- BAlP₂ in R3m, neutral V_Al defect, 28-atom supercell, referenced to the pure elements: PW91 (remark: doubtful: it includes the strain energy of another functional's geometry) formation energy 1.99 eV